Q: What does rev-vdW-DF2 with spin-orbit coupling give for 5L MoS2 (AbA/BaB/AbA/BaB/AbA stacking) (atomic planes listed from the bottom, A/B/C for anions and a/b/c for cations) (remark: not checked against measurements)?
A: The E_C − E_vac,top at 0.53 of the Γ→K path is -4.616 eV, the layer 1 contribution to the CBM (layers counted from the bottom) is 8 %, the layer 2 contribution to the CBM (layers counted from the bottom) is 27 %, the layer 3 contribution to the CBM (layers counted from the bottom) is 30 %, the layer 4 contribution to the CBM (layers counted from the bottom) is 27 % and the layer 5 contribution to the CBM (layers counted from the bottom) is 8 %.